Simulation summary

We ran r2SCAN+D3(BJ)+SOC on tetragonal MgCdSe₂ (I-42d) and found that its m_e* is 0.18 m_0.

When monoclinic YSbS₃ (P2₁/m) is calculated with DFT (r2SCAN) (remark: doubtful), the m_e* is 0.80 m_0.

We ran vdW-DF2 on orthorhombic LaSeO (Cmce) and found that its m_e* is 0.49 m_0.

When ZnIn2SeS3 (Cm) is calculated with DFT (PBEsol), the m_e* is 0.16 m_0.

We ran DFT (r2SCAN) on a 2D form of monoclinic In₆TeS₂Se₃ (Cm) (2-layer-thick film) and found that its m_e* is 0.19 m_0.

We ran SCAN+rVV10 on monoclinic CdZn₄Te₅ (Cm) and found that its m_e* is 0.09 m_0.

We ran DFT (r2SCAN) on a sheet of InSiS3 and found that its m_e* is 0.29 m_0.

When rhombohedral LiMnCl₃ (R-3) is calculated with DFT (PBEsol) (remark: doubtful), the m_e* is 3.27 m_0.

We ran r2SCAN+D3(BJ)-ATM on monoclinic WMo₃Se₄Te₄ (Cm) (remark: doubtful) and found that its m_e* is 0.61 m_0.

When BaTa2O6 (P-31m) is calculated with AM05 (remark: doubtful), the m_e* is 2.01 m_0.

We ran GAM on Sr3Sn2GeF18 (R32) and found that its m_e* is 0.74 m_0.

When tetragonal Rb₂TeBr₄I₂ (I4/m) is calculated with DFT (r2SCAN), the m_e* is 0.54 m_0.

When triclinic MoW₃Os₂Te₈ (P1) is calculated with PBEsol+U, the m_e* is 0.75 m_0.

When monoclinic In₃Al₂NP₄ (Cm) is calculated with r2SCAN+rVV10, the m_e* is 0.13 m_0.

When cubic CaCu₃Si₄O₁₂ (Im-3) is calculated with DFT-LDA, the m_e* is 6.02 m_0.

When orthorhombic AcBr₂I (Cmcm) is calculated with r2SCAN+SOC, the m_e* is 0.65 m_0.

When InGa2Al3Sb6 (R3) is calculated with DFT (r2SCAN), the m_e* is 0.07 m_0.

We ran DFT (r2SCAN) on orthorhombic Li₄Ba₂AsP₃ (Amm2) (remark: doubtful) and found that its m_e* is 0.39 m_0.

We ran DFT (r2SCAN) on Rb2TeCl2Br4 (I4/m) and found that its m_e* is 0.48 m_0.

When cubic CsVCl₆ (F-43m) is calculated with r2SCAN+SOC (remark: doubtful), the m_e* is 3.45 m_0.

When Pb2SBr2 (Cmcm) is calculated with rev-vdW-DF2, the m_e* is 0.34 m_0.

When PbSbO2I (Cmcm) is calculated with AM05, the m_e* is 0.38 m_0.

We ran DFT-LDA on cubic CrAsTe (P2₁3) and found that its m_e* is 0.34 m_0.

When Sr2MnTeO6 (I4/m) is calculated with DFT (r2SCAN) (remark: not the ground state), the m_e* is 0.41 m_0.